[r2SCAN meta-GGA] HfGaInF₆ (space group C2): In 5s orbital occupancy per atom = 1.9, occupied In 5s band center relative to the valence band maximum = -1.07 eV, In 5p orbital occupancy per atom = 0.4, occupied In 5p band center relative to the valence band maximum = -4.07 eV, Ga 4s orbital occupancy per atom = 1.8, occupied Ga 4s band center relative to the valence band maximum = -1.70 eV
[r2SCAN meta-GGA] Sn₂PdRhLa (space group P4/nmm): Pd 4d orbital occupancy per atom = 9.3, occupied Pd 4d band center relative to the Fermi level = -3.56 eV, Sn 5s orbital occupancy per atom = 1.3, occupied Sn 5s band center relative to the Fermi level = -7.82 eV, Sn 5p orbital occupancy per atom = 2.7, occupied Sn 5p band center relative to the Fermi level = -3.06 eV
[r²SCAN+U] Co₂VO₇P (space group Cm): Co 3d orbital occupancy per atom = 7.1, occupied Co 3d band center relative to the valence band maximum = -2.51 eV, V 3d orbital occupancy per atom = 2.9, occupied V 3d band center relative to the valence band maximum = -4.10 eV, P 3p orbital occupancy per atom = 1.0, occupied P 3p band center relative to the valence band maximum = -5.98 eV
[r2SCAN meta-GGA] In₄Li₅ (space group P-3m1): In 5s orbital occupancy per atom = 1.2, occupied In 5s band center relative to the Fermi level = -5.93 eV, In 5p orbital occupancy per atom = 2.6, occupied In 5p band center relative to the Fermi level = -2.56 eV
[r²SCAN+rVV10] Th₃LaAs₄ (space group Cmmm): La 5d orbital occupancy per atom = 2.1, La 4f orbital occupancy per atom = 0.2, occupied La 4f band center relative to the Fermi level = -2.06 eV, Th 6d orbital occupancy per atom = 2.6, Th 5f orbital occupancy per atom = 0.5, occupied Th 5f band center relative to the Fermi level = -2.03 eV
[r2SCAN meta-GGA] Al₂Au₅ (space group C2/c): Au 5d orbital occupancy per atom = 9.7, occupied Au 5d band center relative to the Fermi level = -5.03 eV, Al 3p orbital occupancy per atom = 2.5, occupied Al 3p band center relative to the Fermi level = -4.36 eV
[r²SCAN+rVV10] C₆H₁₈CoHgN₄S₅Sb₂ (space group P-1): Co 3d orbital occupancy per atom = 7.3, occupied Co 3d band center relative to the valence band maximum = -1.96 eV, Sb 5s orbital occupancy per atom = 1.8, occupied Sb 5s band center relative to the valence band maximum = -8.36 eV, Sb 5p orbital occupancy per atom = 2.1, occupied Sb 5p band center relative to the valence band maximum = -3.10 eV
[r²SCAN+rVV10] Bi₂La₆Te₃Se (space group C2/m): La 5d orbital occupancy per atom = 2.1, La 4f orbital occupancy per atom = 0.2, occupied La 4f band center relative to the Fermi level = -1.99 eV, Bi 6s orbital occupancy per atom = 1.5, occupied Bi 6s band center relative to the Fermi level = -10.94 eV, Bi 6p orbital occupancy per atom = 3.6